Simulation summary

compound	symmetry	case	functional	remark	γ_surf [J/m²]	experimental value
TaNbC2	R-3m	(11-20) surface, 9.5 Å film	MACE-MPA-0 (machine-learned potential)	-	2.58	-
In2AlN3	Cmc21	(100) surface, 15.4 Å film	PBE+D4	doubtful: it includes the strain energy of another functional's geometry	1.76	-
TaWN₂	P3m1, trigonal	(112̄0) surface plane, 4.5 Å thin film	PET-OMat-S (machine-learned potential)	-	1.17	-
ScAlN2	Pmmn	(010) surface, 6.5 Å film	PET-OMat-S (machine-learned potential)	-	1.00	-
MgZnSe₂	P6₃mc, hexagonal	(101̄0) surface plane, 10.6 Å thin film	vdW-DF-cx	doubtful: it includes the strain energy of another functional's geometry	0.67	-
HfO2	Pca21	(100) surface, 7.8 Å film	vdW-DF-cx	doubtful: it includes the strain energy of another functional's geometry	1.75	-
Ta4NbC5	C2/m	(100) surface, 9.1 Å film	PET-OMAD-S (machine-learned potential)	-	3.69	-
HfTa2C3	P-3m1	(10-10) surface, 11.0 Å film	PET-OMat-S (machine-learned potential)	-	3.46	-
GaAlNAs	P3m1, trigonal	(112̄0) surface plane, 7.0 Å thin film	r²SCAN	-	0.05	-
PdCuSn2	Pnnm	(010) surface, 10.6 Å film	GGA-PBE	-	0.80	-
Pb₅Se₄Te	C2/m, monoclinic	(100) surface plane, 6.3 Å thin film	optB86b-vdW	doubtful: it includes the strain energy of another functional's geometry	0.64	-
InGaPAs	R3m, rhombohedral	(112̄0) surface plane, 8.3 Å thin film	MACE-MPA-0 (machine-learned potential)	-	0.49	-
CuPt-ordered InGaSb₂	-	(112̄0) surface plane, 4.4 Å thin film	PBE+D3(BJ)	doubtful: it includes the strain energy of another functional's geometry	0.49	-
Sn4P3	R-3m	(10-11) surface, 3.5 Å film	PET-OMat-S (machine-learned potential)	-	0.41	-
rock-salt stannous telluride	Fm3̄m, cubic	(001) surface plane, 19.2 Å thin film	GGA-PBEsol	doubtful: it includes the strain energy of another functional's geometry	0.21	-
half-Heusler MgNiBi	F-43m	(110) surface, 6.7 Å film	PET-OMat-S (machine-learned potential)	-	0.80	-
rock-salt lithium chloride	Fm3̄m, cubic	(001) surface plane, 12.7 Å thin film	PET-MAD-S 1.6 (machine-learned potential)	-	0.19	-
PbCdSSe	P3m1	(11-20) surface, 8.1 Å film	r²SCAN	-	0.33	-
Nb₃Co₈	C2/m, monoclinic	(100) surface plane, 4.0 Å thin film	GGA-PBE	-	2.54	-
Tl₂AlInSe₄	I4̄2m, tetragonal	(100) surface plane, 4.0 Å thin film	rev-vdW-DF2	doubtful: it includes the strain energy of another functional's geometry	0.33	-
α-cobalt metal	P6₃/mmc, hexagonal	(101̄0) surface plane, 10.6 Å thin film	EAM (force field)	-	2.40	Co (β (HCP), P63/mmc): mean surface energy 2.1 J/m²
Na₂CdPb	F4̄3m, cubic	(110) surface plane, 8.0 Å thin film	GGA-PBE	-	0.35	-
rock-salt KCl	Fm-3m	(001) surface, 12.4 Å film	GGA-PBE	doubtful: it includes the strain energy of another functional's geometry	0.10	surface energy 0.11 J/m² (single crystal, (001) face, 298 K, in air, cleavage)
tantalum(IV) carbide (TaC)	F4̄3m, cubic	(110) surface plane, 6.8 Å thin film	r2SCAN+SOC	doubtful: it includes the strain energy of another functional's geometry	2.31	TaC (phase not stated): mean surface energy 1.29 J/m² (1373 K)
Mn₂Fe₃	Immm, orthorhombic	(001) surface plane, 6.3 Å thin film	GGA-PBE	doubtful	2.95	-
HgCdSe2	P3m1	(11-20) surface, 8.8 Å film	Stillinger-Weber (force field)	-	0.66	-
tetragonal strontium titanium trioxide	-	(100) surface plane, 8.3 Å thin film	CHGNet 0.3.0 (machine-learned potential)	-	0.84	-
Mn₂CdSi	P4/mmm, tetragonal	(110) surface plane, 7.7 Å thin film	RPBE	doubtful: it includes the strain energy of another functional's geometry	1.03	-
W₂Mo	I4/mmm, tetragonal	(001) surface plane, 18.9 Å thin film	LDA	doubtful: it includes the strain energy of another functional's geometry	4.42	-
Ga4AlP5	I-4	(100) surface, 13.1 Å film	PET-OMAD-S (machine-learned potential)	-	1.25	-
NbC	P63/mmc	(10-10) surface, 6.4 Å film	LDA	doubtful: it includes the strain energy of another functional's geometry	2.41	NbC (Fm-3m): mean surface energy 2.35 J/m²
Pb₃Sn₂S₂Se₃	R3̄m, rhombohedral	(112̄0) surface plane, 4.3 Å thin film	GGA-PBEsol	doubtful: it includes the strain energy of another functional's geometry	0.28	-